crystal; symmetry; system; method; result; measured
corundum-type In2O3; R-3c; -; an independent-particle absorption spectrum (r²SCAN, shifted to G0W0's gap); "Abbe number 22.9; spread of the onset of absorption between polarisations 0.12 eV; limiting solar efficiency of a film 500 nm thick 1.9 %; absorption coefficient at 315 nm 8.71 per μm; birefringence at 315 nm 0.101; refractive index at 315 nm 2.29"; In2O3 (cubic, Tl2O3 type, Ia-3): refractive index 2.08 (at 589.3 nm)
BeRaCl4; I4_1/a, #88; gap: HSE06, wavelength: 589, thickness: 500; an independent-particle absorption spectrum (r²SCAN+rVV10, shifted to HSE06's gap); Abbe number 50.4; -
hexagonal YAlO3; P63/mmc; -; r²SCAN with independent particles and HSE06's gap; Abbe number 53.1; -